Computed values

NdTeCl (P4/nmm), at 600 K
functional: r2SCAN+rVV10
lattice thermal conductivity (a): 2.4 W/(m K)
lattice thermal conductivity (b): 2.4 W/(m K)
lattice thermal conductivity (c): 1.8 W/(m K)